First-principles data

crystal & space group & method & K$_0$ [GPa] & lab value \\
\hline
HfNi$_5$B$_2$ & Immm, no. 71 & r2SCAN meta-GGA & 245 & - \\
CrAl$_4$ & I4/m, no. 87 & r2SCAN meta-GGA & 92 & - \\
miassite (Rh$_{17}$S$_{15}$) & - & r2SCAN meta-GGA & 174 & - \\
LaCo$_5$Si$_3$ & Cmcm, no. 63 & r2SCAN meta-GGA & 145 & - \\
Ca$_3$Sc$_2$(SeO$_3$)$_6$ & R$\bar{3}$c, no. 167 & r2SCAN meta-GGA & 52 & - \\
Mg$_2$Ga$_3$CrS$_8$ & R$\bar{3}$m, no. 166 & r2SCAN meta-GGA & 84 & - \\
TaRuPt$_2$ & P4/mmm, no. 123 & r2SCAN meta-GGA & 298 & - \\
C$_3$H$_{10}$I$_3$NO$_3$Pb & C2, no. 5 & r2SCAN+rVV10 & 15 & - \\
Rb2USi4O12 & P-1 & r2SCAN meta-GGA & 34 & - \\
ScZr$_2$Pd$_2$ & P4/mbm, no. 127 & r2SCAN meta-GGA & 126 & - \\
Mo2N & R-3m & r2SCAN meta-GGA & 326 & Mo2N (phase not stated): bulk modulus = 301 GPa \\
Sr$_2$Pb$_2$CuFeO$_6$ & Pmc2$_1$, no. 26 & r2SCAN+U & 77 & - \\
Pt2AuB & R-3m & r2SCAN meta-GGA & 194 & - \\
C$_{14}$H$_8$Ag$_2$N$_8$ & P$\bar{1}$, no. 2 & r2SCAN+rVV10 & 23 & - \\
W$_2$Co$_3$Rh$_3$ & P$\bar{6}$m2, no. 187 & r2SCAN meta-GGA & 265 & - \\
Hf3Nb2Ir3 & P63/mcm & r2SCAN meta-GGA & 205 & - \\